Compound & Space group & Method & Result \\
\hline
LaTiOSe2 & C2/m & r²SCAN & V/N 19.8 Å³ per atom \\
CrN$_2$Ra & Cmce, no. 64 & r²SCAN & magnitude of m$_s$(Cr) with SOC 1.06 μB \\